DFT results

Task: estimate the PBEsol result for the (100) surface of Hf2 Si2 W1 (space group P4/mbm, tetragonal) (film thickness 6.6 Å).
Answer: E_surf 2.8 J/m^2

Q: What does PET-OMat-S (machine-learned potential) give for the (101) surface of Sb1 Ti3 (space group I4/mcm, tetragonal) (film thickness 9.3 Å)?
A: The E_surf is 1.3 J/m^2.

Q: What does HSE06 give for the (010) surface of Al5 Hf1 Rh6 (space group Cmmm, orthorhombic) (film thickness 6.3 Å) (remark: doubtful: it includes the strain energy of another functional's geometry)?
A: The E_surf is 2.1 J/m^2.

Q: What does HSE06 give for the (110) surface of Al4 Ir3 Pt1 (space group P4/mmm, tetragonal) (film thickness 8.2 Å) (remark: doubtful: it includes the strain energy of another functional's geometry)?
A: The E_surf is 2.3 J/m^2.